Calculations on ScOCl [Pmmn] (temperature: 300) with Boltzmann equation in PET-MAD, on a structure that the potential relaxed and DFT didn't yield an off-diagonal fraction κ$_{OD}$/κ$_{L}$ at 300 K (phonon Boltzmann transport, MLFF) of 2 %, a 4-phonon scattering normalised by total scattering for heat-transporting modes at 300 K (phonon Boltzmann equation, MLFF) of 17 %, a MFP below which phonons contribute 50% of κ$_{lat}$ at 300 K (ML potential, BTE) of 18.7 nm, a lattice contribution to the a-axis thermal conductivity at 300 K (MLFF + BTE) of 10.26 W m-1 K-1, a MLIP-based phonon thermal conductivity in the b direction at 300 K from Boltzmann transport theory of 15.43 W m-1 K-1 and a κ$_{L}$,c(300 K) from MLIP + phonon BTE of 0.49 W m-1 K-1.